{"compound": "HfO2/SiO2 on strained Si0.75Ge0.25(001) lattice-matched in plane to Si", "system": "O atom (bonded to 1 B at 1.33 Å and 1 Si at 1.66 Å with an angle of 136°; bonded to the added B; 0.2 Å into the Si0.75Ge0.25 from the Si0.75Ge0.25/SiO2 interface at the channel's lower face) at a Si dangling bond (backed by two Ge and one O) with B in place of the Si (charge 0; 0.9 Å into the Si0.75Ge0.25 from the Si0.75Ge0.25/SiO2 interface at the channel's lower face) in a stack", "method": "PBEsol ΔSCF on HSE06 geometries", "remark": "atoms' shifts narrowly missed their lab check; one small model of the interface; the alloy is an ordered stand-in", "O 1s core-level shift relative to the same atom in the defect-free structure [eV]": 0.51, "initial-state component of the O 1s CLS vs. the same atom in the defect-free cell [eV]": 0.62, "final-state (screening) contribution to the O 1s binding energy shift relative to the same atom in the defect-free structure [eV]": -0.11}
{"compound": "amorphous In-Ga-Zn oxide (In:Ga:Zn = 1:1:4)", "system": "Zn atom (bonded to 4 O; 2.81 Å from the defect) at interstitial H (charge -1; as a hydroxyl; nearest metals Zn at 2.5 Å, Zn at 2.5 Å, In at 2.7 Å, Zn at 2.7 Å and Zn at 2.8 Å)", "method": "HSE06 on r2SCAN geometries", "remark": "such values missed their lab check; a learned potential made the glass; metals trap two of the electrons, and in HSE06 such forms are almost never as stable as charge +1; includes a lasting rearrangement of the glass", "⁶⁷Zn quadrupole coupling constant (C_Q) [MHz]": -26.4}